KBa2O6I in R-3 was studied in GW (G0W0@r2SCAN), where its calculated widest gap near the Fermi level equals 5.617 eV and its calculated gap between filled and empty levels equals 5.617 eV.